DFT results

| compound | system | functional | remark | result |
|---|---|---|---|---|
| SiF4/a-SiO2 with 4.1 surface OH groups per nm² | molecular adsorbate, areal density 0.69 nm⁻² | r2SCAN+rVV10 | one small patch, and a learned potential made the glass; the surface is metastable, as it has a lower form | substrate deformation energy E_def,sub 0.01 eV; deformation energy of the adsorbate 0.02 eV; E_int between the deformed adsorbate and surface -0.56 eV; nonlocal vdW term of the adsorption energy -0.25 eV; ΔZPE_ads 0.02 eV; largest harmonic wavenumber of the adsorbed species 1028 cm^-1 |
| SiMe3Cl adsorbed on hydroxylated wurtzite ZnO(10-10), with 3.0 terminal OH, 3.0 bridging OH and 3.0 H2O per nm² | molecular adsorbate, areal density 0.75 nm⁻² | r2SCAN+rVV10 | at best metastable, as a reacted form is lower in r2SCAN+rVV10 | substrate deformation energy E_def,sub 0.03 eV; deformation energy of the adsorbate 0.01 eV; E_int between the deformed adsorbate and surface -0.59 eV; nonlocal vdW term of the adsorption energy -0.33 eV |
| GaMe3 adsorbed on amorphous HfO2 with 6.7 OH per nm² | molecular adsorbate, areal density 0.84 nm⁻² | r2SCAN+rVV10 | one small patch, and a learned potential made the glass | substrate deformation energy E_def,sub 0.26 eV; deformation energy of the adsorbate 0.28 eV; E_int between the deformed adsorbate and surface -1.71 eV; nonlocal vdW term of the adsorption energy -0.34 eV |
| HCOOH adsorbed on bare Rh(111) | coverage 1.01 per nm², intact | r2SCAN+rVV10 | at best metastable, as a reacted form is lower in r2SCAN+rVV10 | substrate deformation energy E_def,sub 0.06 eV; deformation energy of the adsorbate 0.12 eV; E_int between the deformed adsorbate and surface -1.11 eV; nonlocal vdW term of the adsorption energy -0.26 eV; ΔZPE_ads 0.00 eV; largest harmonic wavenumber of the adsorbed species 3090 cm^-1 |